Computed values

Calculations on the reaction Ru(CH2CHCHCH2)(PhEt)* + O* → Ru(CH2CHCHCH)(PhEt)* + OH* on Ru(0001) precovered with 7.5 O per nm² (1.59 nm² cell, PhEt: ethylbenzene) with rev-vdW-DF2 (remark: this method missed its lab check on clean surfaces' barriers; an adsorbate's ring lies on the surface, and has nearly left its metal; an adsorbed state may be short-lived; the barrier may be far too high, as the path may not begin at the reactant's lowest pose) yield an activation barrier from reactants adsorbed at infinite separation of 1.89 eV. With RPBE//rev-vdW-DF2, we obtain for the reaction IrCl(CO)3* + O* → IrCl(CO)2* + CO2* on Ir(111) precovered with 7.8 O per nm² (slab cell with a surface area of 1.03 nm²) (remark: the barrier may be too high, as the path starts above the reactants' lowest state; the layer rearranges into a higher form than its reference, and a lower one may exist; the barrier may be too low, as DFT didn't follow the whole path; a lower path may have been missed; DFT didn't follow the whole path) an activation barrier from reactants adsorbed at infinite separation of 1.14 eV.